{"compound": "monoclinic AlIn2N5Sc2(1 0 0) surface", "space_group": "C2/m", "system": "9.1 Å film", "method": "PET-OMat-S (machine-learned potential)", "surface energy [J/m2]": 2.21}
{"compound": "cubic PdTe2(1 1 1) surface", "space_group": "Pa-3", "system": "3.8 Å film", "method": "PBE", "remark": "doubtful: it includes the strain energy of another functional's geometry", "surface energy [J/m2]": 0.42}
{"compound": "rutile-type O2Ru(0 0 1) surface", "system": "4.6 Å film", "method": "LDA", "remark": "doubtful: it includes the strain energy of another functional's geometry", "surface energy [J/m2]": 2.59}
{"compound": "monoclinic AlGaO3(1 1 0) surface", "system": "11.6 Å film", "method": "PBE", "remark": "doubtful: it includes the strain energy of another functional's geometry", "surface energy [J/m2]": 2.07}
{"compound": "CoNi2Si6", "space_group": "P-3m1", "system": "(10-10) surface, 6.6 Å film", "method": "PBEsol", "surface energy [J/m2]": 1.88}
{"compound": "tetragonal Al2As3Ga(1 0 0) surface", "space_group": "I-4m2", "system": "6.0 Å film", "method": "PBE", "remark": "doubtful: it includes the strain energy of another functional's geometry", "surface energy [J/m2]": 0.70}
{"compound": "tetragonal GeO2(0 0 1) surface", "space_group": "I41/amd", "system": "11.4 Å film", "method": "PET-OMAD-S (machine-learned potential)", "surface energy [J/m2]": 1.83}
{"compound": "tetragonal ordered Sc0.5In0.5N(1 1 0) surface", "space_group": "P4/mmm", "system": "6.8 Å film", "method": "LDA", "surface energy [J/m2]": 1.19}
{"compound": "rhombohedral CaNPZr(11-20) surface", "space_group": "R3m", "system": "7.1 Å film", "method": "PBE", "surface energy [J/m2]": 0.89}
{"compound": "monoclinic AuBi4CuSn4(1 0 0) surface", "space_group": "C2", "system": "13.2 Å film", "method": "PBE+D3(BJ)", "remark": "doubtful: it includes the strain energy of another functional's geometry", "surface energy [J/m2]": 0.66}
{"compound": "hexagonal La2O3(0001) surface", "system": "12.1 Å film", "method": "r2SCAN", "remark": "doubtful: it includes the strain energy of another functional's geometry", "surface energy [J/m2]": 0.77}
{"compound": "thortveitite-type In2O7Si2(1 1 0) surface", "system": "5.2 Å film", "method": "PBE", "surface energy [J/m2]": 0.83}
{"compound": "Heusler VMn2Al", "space_group": "Fm-3m", "system": "(110) surface, 8.1 Å film", "method": "PBEsol", "remark": "doubtful", "surface energy [J/m2]": 2.77}
{"compound": "monoclinic CGeSi4(0 1 0) surface", "space_group": "Cm", "system": "5.4 Å film", "method": "PBE", "surface energy [J/m2]": 1.17}
{"compound": "rhombohedral ordered Hf0.5Zr0.5(10-10) surface", "space_group": "R-3m", "system": "6.4 Å film", "method": "PBEsol", "remark": "doubtful: it includes the strain energy of another functional's geometry", "surface energy [J/m2]": 1.77}
{"compound": "GaAl3As3Bi", "space_group": "R3m", "system": "(11-20) surface, 6.2 Å film", "method": "r2SCAN", "surface energy [J/m2]": 0.67}